SrAu2SnS4 in I222, (100) surface, 16.2 Å film
functional: PBEsol
EA: 4.56 eV

MgPb2Sn2Se5(010) surface in No. 44, 12.0 Å thick film
functional: HSEsol
EA: 3.47 eV